compound  method  remark  reaction energy with each species adsorbed separately [eV]
bond cleavage in SiBr2CH3* to yield CH3* and SiBr2* on the Si-terminated HfSi(210) slab (bulk cell with b < c < a)  rev-vdW-DF2  not checked against measurements  0.76